Computed values

ordered inverse spinel Zn2SnO4 (space group P4_122, no. 91), Ba_Sn by DFT (r2SCAN) -> closest barium–oxygen distance, charge state -2 2.42 angstrom, displacement of Ba from the lattice site in charge state -2 0.43 angstrom